According to RPBE//rev-vdW-DF2, the reaction Al(CH3)2Cl* → Al(CH3)2* + Cl* on Al/Ir-terminated IrAl(110) precovered with 7.8 CH3 per nm² (1.02 nm² cell) (remark: the surface itself rearranges; the layer rearranges into a higher form than its reference, and a lower one may exist; it binds differently on the clean surface; the clean surface's value is doubtful) has an energy of the transition state less that on the clean surface, both relative to the gas of 4.13 eV.
According to DFT-r2SCAN, the 13 non-hydroxyl O atoms (those within 4 Å of the defect) at interstitial H (charge -1; as a hydroxyl; nearest metals Ga at 2.4 Å, Ga at 2.6 Å, Ga at 2.6 Å, In at 2.7 Å and In at 3.4 Å) in amorphous In-Ga oxide (In:Ga = 1:1) (remark: not checked against measurements; a learned potential made the glass; metals trap two of the electrons, and in HSE06 such forms are almost never as stable as charge +1; without the cell's charged background, about 0.2 eV higher per unit of positive charge) has a mean initial-state O 1s binding-energy shift (relative to the same atoms without the defect) of 0.05 eV.
According to HSE06 at r2SCAN's lattice, B<sub>i</sub> in boron nitride (BN) in F-43m, No. 216 (charge -1, Cs but nearly C2v symmetry, local vibrational mode: the highest of 3, mainly a stretch of N-B) has a harmonic wavenumber of 1709 cm-1.
At the binary-encounter-Bethe (BEB) theory on G0W0 levels//ωB97X-D3(BJ) level, gaseous SnMe(NH2) (name: amido(methyl)tin) (remark: this method missed its lab check) shows a peak total electron-impact ionization cross section of 10.9 Å².
According to rev-vdW-DF2 on r2SCAN+rVV10 geometries, the reaction Si-Si + H2 → Si-H + H-Si of one molecule with one Si-Si bond in amorphous hydrogenated silicon-rich nitride (SiN:H) with 13 atomic percent hydrogen (simulation cell Si<sub>52</sub>N<sub>56</sub>H<sub>16</sub>) (single site chosen for a low-energy TS: bond length 2.6 Å, Si under attack bound to 2 N and 2 Si, departing Si bound to 1 N and 3 Si with angles of 109°, 112° and 126° to that bond) (remark: the same calculation in r2SCAN+rVV10 missed its lab check on reaction energies; the glass is a bond-switching model) has a reaction energy (from the free gas and the empty glass, negative if favourable) of 0.14 eV.
At the DFT-r2SCAN level, an O atom (bonded to 1 Ga and 2 Zn; 3.04 Å from the defect) at an O vacancy (charge +2; the missing O was bonded to 1 In and 2 Zn; nearest metals Zn at 1.9 Å, Zn at 2.2 Å, Zn at 2.6 Å, In at 3.0 Å and In at 3.4 Å) in a-In–Ga–Zn–O with cation ratio In:Ga:Zn = 1:1:4 (remark: such values missed their lab check; a learned potential made the glass) shows a quadrupole coupling C_Q of ¹⁷O of 4.62 MHz and a field-gradient asymmetry η of 0.30.
According to DFT-HSE06, Co<sub>i</sub> migration in rutile tin(IV) oxide in P4<sub>2</sub>/mnm, No. 136 (path: the lowest for long-range travel along one line, charge +3) (remark: a change of spin could lower the barrier; not checked against measurements) has a migration barrier of 0.84 eV and a migration volume (positive if pressure raises the barrier) of 4.5 Å³.
At the r2SCAN+rVV10 on rev-vdW-DF2 geometries level, an ordered monolayer of the thiol C12H10S (R-SH → RS* + ½ H2, R = biphenyl-4-yl) on pristine Rh(111) (4.02 molecules/nm², 2 per cell) (remark: not checked against measurements) shows a reaction energy per molecule (from the uncoated surface and the gas, negative if favourable) of -2.81 eV and a work function of the uncoated surface of 5.24 eV.